Calculated properties

Within TASK on r²SCAN geometries, Zn2SnO4 (P4122) doped with 3.1×10^21 cm^-3 W on Zn sites (12.5% substitution) (periodic array of neutral dopants, site beside 6 O, at the undoped r2SCAN lattice, site symmetry 2, no spin-orbit coupling) (remark: not checked against measurements; the valence band edge is ill-defined) is found to have a minority-spin VB edge shift (doped − undoped), lowest split level of -0.123 eV, a host VBM character of the lowest VBM-derived minority-spin level of 48 %, a minority-spin VB edge shift (doped − undoped), second-lowest split level of 0.017 eV and a VBM spectral weight in the second lowest of its split levels (minority spin) of 26 %.
an individual Sb atom on the (100) surface of Pt was studied in r²SCAN+rVV10, where its d(ad–Pt), shortest, most stable site equals 2.62 Å, its Δz from the clean surface's topmost atom, at the most stable binding site equals 1.76 Å, its Bader charge in the most favourable adsorption site equals 0.78 e and its magnitude of the adatom's Hirshfeld magnetic moment (spin only) at the lowest-energy site equals 0.00 μ_B.
Within HSE06 at r²SCAN's lattice, Si on Hf's site next to Y on Hf's site in HfO2 (space group Pca21) (charge -1, C1 symmetry) is found to have a ⟨d(Si–O)⟩ over 4 O neighbors of the defect Si of 1.691 Å.
Within rev-vdW-DF2, the GaSe(1L)/In2Te3(1L) stack (polar In2Te3, α-In2Se3 prototype) (2×2 on √3×√3 cells, rotated by 30°, the polar layer strained to fit, the polar layer's dipole towards GaSe, which lies on its fourfold side) (remark: not checked against measurements) is found to have an electrostatic potential difference (top vacuum minus bottom vacuum) of 0.827 V.
Within GGA-PBEsol, volume diffusion of oxygen in molybdenum (remark: the same calculation in r2SCAN missed its lab check; the path in the bulk is nearly flat, and its top is unsure) is found to have a hopping barrier of interstitial O of 0.07 eV.
Within r²SCAN + one-dimensional multiphonon theory with HSE06 coupling, Mg on Si's site next to Si on C's site in 4H-SiC (space group P63mc) (on the quasi-cubic site of C and the quasi-cubic site of Si, net spin 1 μB at charge +3 and 2 μB at charge +2) (remark: it has rearranged away from the named sites; one charge is never the lowest (negative U); one vibration describes it poorly; from an extrapolated curve; the repulsion is overstated; depends on where the coupling is taken; such values missed their lab check badly, and real capture can be far faster) is found to have a direct multiphonon hole capture cross-section at 300 K, charge state +2 of 3.1e-21 cm².
an added Y atom in a-Zr41Si11N48 (relaxed from the largest voids, mean over sites) was studied in RPBE on r²SCAN geometries (remark: not checked against measurements; a learned potential made the glass; an estimate, as the glass settled further at some sites), where its formation energy in the Y-rich limit (bulk Y reference) equals -0.79 eV.
Within r²SCAN, an O atom (bonded to 1 In and 3 Ga; 2.73 Å from the defect) at an O vacancy holding two H (charge +2; as one H on metal and a hydroxyl; the missing O was bonded to 3 Ga; nearest metals Ga at 1.9 Å, Ga at 2.2 Å, Ga at 2.3 Å, In at 3.5 Å and Ga at 3.7 Å) in amorphous In-Ga oxide (In:Ga = 1:5) (remark: such values missed their lab check; a learned potential made the glass) is found to have a ¹⁷O C_Q of 4.33 MHz and an electric field gradient asymmetry parameter of 0.78.
Within PBEsol + Landauer transport, Co at the Σ3(111)[1-10] coherent twin boundary in fcc Rh (substituting for Rh, 3.2 solute atoms per nm²) (remark: the same calculation in r2SCAN missed its lab check on pure metals' clean boundaries; what a magnetic solute adds depends strongly on the functional; may not be converged) is found to have a specific resistance of the spin-up channel of 0.389 fΩ m² and a specific resistance for spin-down electrons of 0.272 fΩ m².
An O atom (neighbours Zn at 1.83 Å (which has 3 O), Zn at 1.90 Å (4 O), Zn at 1.98 Å (4 O); 2.98 Å from the defect) at an O vacancy (charge +2; the missing O was bonded to 4 Zn; nearest metals Zn at 1.9 Å, Zn at 2.1 Å, Zn at 2.4 Å, Zn at 3.0 Å and Zn at 3.3 Å) in amorphous ternary oxide containing gallium and zinc in a mole ratio of 1 to 2 was studied in LAK on r²SCAN geometries (remark: such values missed their lab check; a learned potential made the glass), where its ¹⁷O C_Q equals -3.06 MHz and its electric field gradient asymmetry parameter equals 0.49.
HN(CH3)2(ads) → N(CH3)2(ads) + H(ads) on RuAl(110) with mixed Al/Ru termination was studied in harmonic transition-state theory on RPBE//rev-vdW-DF2, where its log10(kf/s⁻¹) at 200 °C equals 4.0, its log10(kf/s⁻¹) at 300 °C equals 5.7, its log10(kf/s⁻¹) at 400 °C equals 6.9, its log10 of the reverse rate constant in s⁻¹ at 300 °C, per site at unit coverages equals 6.9 and its log10 of the reactive sticking coefficient at 300 °C equals -7.9.
the short-circuited Pt/o-Hf0.5Zr0.5O2/Pt heterostructure (polar Pca2_1 phase, all layers (111)-oriented) (6 cation planes thick, ordered alloy, fcc Pt strained to fit the film, abrupt single-domain model, polarization counted from cubic fluorite, with W in place of all the outermost cations and 1 O added for each outermost cation at its top interface, polarized away from the top interface) was studied in TASK on r²SCAN+rVV10 geometries (remark: not checked against measurements; an electrode reconstructed; sensitive to spin; the film became distorted at an interface; an electrode reconstructed in the reference capacitor), where its change in electron barrier height at the top interface relative to the stoichiometric interface equals -0.22 eV.
Re incorporated on the Si sublattice (ReSi) in IrSi (space group #62) (rich limits set by the pure elements or spontaneous vacancies, ignoring other compounds) was studied in PBEsol on r²SCAN geometries (remark: not checked against measurements), where its solution energy of Re under Ir-rich conditions, relative to bulk Re equals 1.99 eV and its solution energy of Re under Si-rich conditions, relative to bulk Re equals 3.44 eV.
Within r²SCAN+rVV10, the etch step *RuOCl + *Cl → RuOCl2(g) (the Ru is an adatom, and takes Cl from the terrace) on Ru(10-10) with a terrace Cl coverage of 1.1 nm⁻² (0.92 nm² cell) (remark: not checked against measurements; r2SCAN+rVV10's magnetism here may be an artefact) is found to have a surface reaction energy before product desorption of 0.35 eV.
Within G0W0@ωB97X-D3(BJ)//ωB97X-D3(BJ), gaseous SiHFI2 (name: fluorodiiodosilane) (remark: not checked against measurements) is found to have a BE of occupied level 10 (levels counted from the highest, degeneracies grouped) of 21.5 eV, a BE of occupied level 11 (levels counted from the highest, degeneracies grouped) of 22.3 eV and a BE of occupied level 12 (levels counted from the highest, degeneracies grouped) of 37.6 eV.
Within HSE06 on r²SCAN+rVV10 geometries, wurtzite ZnO with Ca on 8.33% of the cation sites ((0001) film at 0% biaxial strain, one quasi-random Zn44Ca4O48 cell, uniform polarization reversal through the layered hexagonal structure) is found to have a theoretical energy band gap (at the transition state) of 3.09 eV.
The reaction O-GaEt2* + H2 → O-GaHEt* + C2H6 (co-reactant's ligand exchange; following O-H* + GaEt3 → O-GaEt2* + C2H6; the grafted Ga is bonded to one O and one OH of the surface) on α-cristobalite SiO2(101) with a single-silanol surface concentration of 4.9 × 10¹⁴ cm⁻² (1.63 nm² cell) was studied in transition-state theory on HSE06-D3(BJ)//r²SCAN+rVV10 with a ωB97M-V cluster correction (remark: r2SCAN+rVV10 missed its lab check on barriers), where its log10(r/s⁻¹) per free site from the gas at 1 Torr and 100 °C equals -22.0, its log10(r/s⁻¹) per free site from the gas at 1 Torr and 200 °C equals -16.4, its log10(r/s⁻¹) per free site from the gas at 1 Torr and 300 °C equals -12.8 and its log10(r/s⁻¹) per free site from the gas at 1 Torr and 400 °C equals -10.2.
a Si dangling bond with two Si back bonds and one O back bond near the Si(001)/HfSiO4 interface after F addition (0.6 Å into the Si from interface 2, the lower (001) face of Si against HfSiO4) was studied in r²SCAN (remark: one site in one model; shallow levels aren't counted; a lower structure may be missing), where its defect charge stable across the Si bandgap equals 0.00 e.
the HfSi(210) surface reaction SiBrI2* → SiBrI* + I* (Si-terminated slab, cell edges b < c < a) was studied in optB88-vdW//rev-vdW-DF2 (remark: the same calculation in rev-vdW-DF2 missed its lab check), where its barrier height from the adsorbed reactant to the transition state equals 0.05 eV.
An O atom (bonded to 2 In and 1 Ga; 2.53 Å from the defect) at interstitial H (charge -1; as a hydroxyl; nearest metals In at 2.6 Å, In at 2.6 Å, In at 2.8 Å, In at 2.9 Å and In at 3.3 Å) in amorphous ternary oxide containing indium and gallium in a mole ratio of 2 to 1 was studied in r²SCAN (remark: not checked against measurements; a learned potential made the glass; metals trap two of the electrons, and in HSE06 such forms are almost never as stable as charge +1; without the cell's charged background, about 0.2 eV higher per unit of positive charge; with the core hole its sign may differ), where its O 1s BE shift (initial state only) vs. mean O BE of the defect-free film equals -0.56 eV and its initial-state ΔBE(O 1s) vs. the same atom without the defect equals 0.02 eV.
A Zn atom (neighbours O at 1.90, 1.98 and 2.12 Å; H at 1.75 Å; nearest metal In at 3.04 Å; 1.75 Å from the defect) at interstitial H (charge -1; as H on metal; nearest metals Zn at 1.8 Å, In at 1.8 Å, Zn at 3.2 Å, Ga at 3.4 Å and Ga at 3.7 Å) in non-crystalline In–Ga–Zn oxide with [In]:[Ga]:[Zn] = 4:1:1 was studied in HSE06 on r²SCAN geometries (remark: such values missed their lab check; a learned potential made the glass; usually not the lowest form at this charge; includes a lasting rearrangement of the glass), where its electric quadrupole interaction constant C_Q(⁶⁷Zn) equals -30.5 MHz and its electric field gradient asymmetry parameter equals 0.67.
Within PBEsol + non-self-consistent spin-orbit coupling on rescaled r²SCAN geometries, an unsupported (111) film with a thickness of 0.35 nm, made of Al2Au (space group #225) (3 atomic layers, both faces Al-terminated and cut 0.87 Å above the next Au layer, 300 K, current along [1-21]) (remark: not checked against measurements) is found to have a ballistic conductance per width G/W at -0.2 eV relative to the Fermi level of 4.49 G₀/nm, a ballistic conductance per width G/W at -0.1 eV relative to the Fermi level of 4.47 G₀/nm, a ballistic conductance per width G/W at +0.1 eV relative to the Fermi level of 4.29 G₀/nm and a ballistic conductance per width G/W at +0.2 eV relative to the Fermi level of 3.74 G₀/nm.
A Zn atom (bonded to 4 O; 3.34 Å from the defect) at an O vacancy (charge 0; the missing O was bonded to 1 In and 2 Zn; nearest metals In at 1.3 Å, Zn at 1.7 Å, Zn at 2.7 Å, Zn at 2.8 Å and Zn at 3.2 Å) in amorphous In-Ga-Zn oxide (In:Ga:Zn = 5:1:6) was studied in LAK on r²SCAN geometries (remark: such values missed their lab check; a learned potential made the glass; includes a lasting rearrangement of the glass), where its electric quadrupole interaction constant C_Q(⁶⁷Zn) equals 32.2 MHz.
gaseous YCl3(NHMe2) (name: trichloro(dimethylamine)yttrium) was studied in CCSD(T)//ωB97X-D3(BJ) (remark: not checked against measurements), where its IE_v equals 11.00 eV, its adiabatic IP (cation fragments into a weakly bound complex) equals 9.47 eV, its adiabatic electron affinity EA_ad equals 0.47 eV and its anion VDE equals 1.29 eV.